Crystal; Symmetry; Theory; Result
CsK₂Mg₃H₉; R3̄m; r2SCAN; "Cs 5p electron count per atom (filled states) 6.0; DOS-weighted average of E − E_VBM over occupied Cs 5p states -7.44 eV; K 3p electron count per atom (filled states) 6.0; DOS-weighted average of E − E_VBM over occupied K 3p states -13.21 eV; H 1s electron count per atom (filled states) 1.6; DOS-weighted average of E − E_VBM over occupied H 1s states -1.66 eV"
ZrIn2Al; P4/mmm; r2SCAN; mean interband ε″ (800–2500 nm) 34
Ti₂NbAl₃; Cmmm; r2SCAN; "Ti 3d electron count per atom (filled states) 2.9; occupied Ti 3d band center relative to the Fermi level -1.47 eV; Nb 4d electron count per atom (filled states) 4.5; occupied Nb 4d band center relative to the Fermi level -2.09 eV; Al 3p electron count per atom (filled states) 2.3; occupied Al 3p band center relative to the Fermi level -3.12 eV"
V₂WIr₃; P4/mmm; r2SCAN; "V 3d electron count per atom (filled states) 3.8; occupied V 3d band center relative to the Fermi level -2.08 eV; W 5d electron count per atom (filled states) 4.9; occupied W 5d band center relative to the Fermi level -3.37 eV; Ir 5d electron count per atom (filled states) 7.9; occupied Ir 5d band center relative to the Fermi level -3.59 eV"
KAc₂AlO₅; I4/mcm; r2SCAN+SOC; "SOC-induced valence-band spin splitting 0.00 meV; linear-in-k valence-band spin-splitting parameter 0.00 eV Å; spin splitting ΔCB 0.00 meV; conduction-band spin-splitting coefficient α 0.00 eV Å"
Y2Ni4GeP3; P-4m2; r2SCAN; "imaginary part of the interband dielectric function at 3 eV 12; imaginary part of the interband dielectric function at 5 eV 10"
MgZrZn6; Amm2; r2SCAN; "reflectance at 450 nm 59 %; reflectance at 550 nm 60 %; reflectance at 633 nm 60 %; reflectance at 650 nm 60 %"
Ca2Mg15In2; R-3m; r2SCAN; "partial DOS of Ca 3d states at EF per eV and Ca atom 0.60; partial DOS of In 5s states at EF per eV and In atom 0.040; partial DOS of In 5p states at EF per eV and In atom 0.38"